Simulation summary

Formula; Case; Functional; Remark; Reaction energy, ΔE [eV]
regular Si-O bond near the interface of SiO2 on the polar faces of GaN; 1.3 Å into the amorphous SiO2 from interface 1, the Ga face, (0001), of GaN against SiO2, total charge 0, reaction: among the atoms of Si-O + H2, a step that breaks Ga-O and H-H and forms Ga-H and O-H; RPBE; "one path at one site in one model; not checked against measurements"; 0.12
a Si dangling bond (backed by two C and one N) near the interface of nitrided SiO2 on 4H-SiC(11-20); 0.6 Å into the 4H-SiC from interface 1, total charge 0, reaction: Si• + H2O → Si-OH + H; HISS; "one path at one site in one model; an end point may not be fully relaxed; not checked against measurements"; 0.02
Si₀.₇₅Ge₀.₂₅(001)/SiO₂ interface with Si₀.₇₅Ge₀.₂₅ pseudomorphically strained to Si; Si dangling bond (backed by two Si and one Ge, a model of the Pb1 centre) near the interface, 1.0 Å into the Si0.75Ge0.25 from interface 1, total charge 0, reaction: Si-H + HF → Si-F + H2; HISS; "one path at one site in one model; the reactants have a lower arrangement; the products have a lower arrangement; not checked against measurements"; 0.06
V_O defect in the interface region of a-HfO₂ on a-InGa₃Zn₂O₈; 1.0 Å into the amorphous HfO2 from interface 1, total charge +2, reaction: H in the O vacancy + H on a nearby anion → the vacancy + H2; HSE06; "one path at one site in one model; the H2 is bound to the site; the end is hardly a minimum; the reactants have a lower arrangement; not checked against measurements"; 0.58
unsaturated bond on a Si atom bonded to three other Si atoms, close to the interface of HfO₂ on Si(001); 0.6 Å into the Si from interface 1, the upper (001) face of Si against HfO2, total charge 0, reaction: Si• + H2O → Si-OH + H; r2SCAN+rVV10; "one path at one site in one model; the released atom ends up bonded, not free; an end point may not be fully relaxed; not checked against measurements"; 0.29
regular Si-O bonding site near the all-amorphous interface of SiO₂ on InGaZnO₄; 0.1 Å into the amorphous InGaZnO4 from interface 2, total charge 0, reaction: Si-O + H2 → Si-H + H-O; r2SCAN; "one path at one site in one model; an end point may not be fully relaxed; the path dips below its start; the path dips below its end; the products have a lower arrangement; not checked against measurements"; 1.29
V_O near the m-HfO₂(001)/a-SiO₂ interface; 5.9 Å into the monoclinic HfO2 from interface 1, total charge 0, reaction: among the atoms of the O vacancy + H2, a step that breaks Hf-H, Hf-H and Hf-H and forms Hf-H and Hf-H; HSE06; "one path at one site in one model; not checked against measurements"; 0.11
O-vacancy defect near the interface between Si₄O₅N₂ and Si(001); 4.7 Å into the amorphous Si4O5N2 from interface 1, total charge 0, reaction: among the atoms of Si-Si + H2O, a step that breaks O-H and forms Si-H; HISS; "one path at one site in one model; may include a change elsewhere in the stack; not checked against measurements"; -3.71